Compound	Symmetry	Theory	Result
monoclinic Rb2SrSn2S4	C2/m, no. 12	r2SCAN+rVV10	formation energy -1.3 eV per atom
monoclinic TaMoAu	P21/m, no. 11	r2SCAN meta-GGA	states at Fermi level with spin-orbit coupling 0.65 per eV per atom